Simulation summary

Formula	Symmetry	Method	Remark	Result	experiment
A15 Mo3Al	Pm-3n, no. 223	DFT (PBE)	-	mass per unit volume 8.54 g/cc; energy above the convex hull of competing phases -122 meV/atom; atomization energy per atom 5.83 eV/atom; density of states at the Fermi level 0.46 per eV per atom	density = 8.2 g/cm³
BP, doped with 10^19.7 cm⁻³ Be, grown at 1100 °C with anion share 0.29	-	VASP (PBEsol)	in holes, at the solubility limit	log₁₀ of the upper limit on doping in cm⁻³ 19.77	-
ZnRhTe2	P3m1, no. 156	a learned potential, on a structure that the potential relaxed and DFT didn't	-	mean atomic volume of the structure optimised with a machine-learned potential and not with DFT 23.81 Å³ per atom; MLFF formation energy E_form of the MLFF-optimised structure without DFT re-optimisation -0.247 eV/atom; ΔE_MLIP vs. competing phases (MLIP-relaxed, not DFT-relaxed) 264 meV/atom	-
ThAuAs	Pnma, no. 62	r²SCAN+rVV10	-	mass per unit volume 12.24 g/cc; atomization energy per atom 5.29 eV/atom; density of states at the Fermi level 0.33 per eV per atom	-
LaTh3N5	P3m1	r2SCAN meta-GGA	-	ΔH_f -1.70 eV/atom	-
CaAlGeH	P3m1, no. 156	r²SCAN+rVV10	-	calculated minimum direct band gap 1.57 eV	-
(10-10) Mn5Si3-type Y5Si3 surface	-	DFT (PBE)	-	surface energy σ 1.30 J m⁻²	-
CsNa3BaO3	Imm2, no. 44	r2SCAN meta-GGA	-	ΔH_f -1.49 eV/atom	-
ThFeC2	Amm2, no. 38	r2SCAN meta-GGA	-	mass per unit volume 9.68 g/cc; energy above the convex hull of competing phases 56 meV/atom; atomization energy per atom 6.70 eV/atom; density of states at the Fermi level 0.25 per eV per atom	-
YNiBi	P4/nmm, no. 129	r²SCAN+rVV10	-	ΔH_f -0.62 eV/atom	-
Ir5SiSb2	I4/mcm	r2SCAN meta-GGA	-	ΔH_f 0.14 eV/atom	-
(100) NaLiPtGa surface	F-43m, no. 216	r²SCAN+rVV10	-	surface energy σ 0.68 J m⁻²	-